Sn1 Ta2 W3 (Cmmm) was studied in PET-OMat-S (machine-learned potential) (remark: without LO-TO splitting), where its highest optical phonon frequency at Γ equals 210 cm⁻¹.
Within CHGNet 0.3.0 (machine-learned potential), F9 Fe1 Ti2 (P-3m1) (remark: without LO-TO splitting) is found to have a highest optical phonon frequency at Γ of 628 cm⁻¹.
Within PET-MAD-S 1.6 (machine-learned potential), In4 S4 Se1 (C2/m) (remark: without LO-TO splitting) is found to have a highest optical phonon frequency at Γ of 256 cm⁻¹.
Within rVV10, Ca2CrO3I (P4/nmm) (remark: without LO-TO splitting) is found to have a highest optical phonon frequency at Γ of 691 cm⁻¹.
Within rVV10, Se5 V2 (Pmmn) (remark: without LO-TO splitting) is found to have a highest optical phonon frequency at Γ of 439 cm⁻¹.
Within PET-OMat-S (machine-learned potential), ordered Hf₁.₅Ti₀.₅Cu₃ (Amm2) (remark: without LO-TO splitting) is found to have a highest optical phonon frequency at Γ of 220 cm⁻¹.
Ti2FeCu9 (P4/mmm) was studied in r2SCAN (remark: doubtful; without LO-TO splitting), where its highest optical phonon frequency at Γ equals 261 cm⁻¹.
Al6 Co1 Ti1 W1 (P2) was studied in PET-OMat-S (machine-learned potential) (remark: without LO-TO splitting), where its highest optical phonon frequency at Γ equals 408 cm⁻¹.